First-principles data

We ran r²SCAN on the (010) surface of BaScAuSe3 (space group P21/m) (4.1 Å film) and found that its electron affinity (EA) is 3.5 eV.
When the B-Ta2O5(001) surface (space group C2/c, No. 15) (5.4 Å film) is calculated with HSE06, the electron affinity (EA) is 4.5 eV. In experiments on Ta2O5 (phase not stated), the electron affinity is 3.3 eV.
When a thin (10-11)-oriented layer of PbLi2Na2Sb2 (about 8 Å thick (on the ordered crystal's own axes), with Cu for the outermost Li) is calculated with WC, the electron affinity (EA) is 3.3 eV.
When the (110) surface of Ca2W2N5 (space group C2/m) (14.0 Å film) is calculated with GGA-PBEsol, the electron affinity (EA) is 1.9 eV.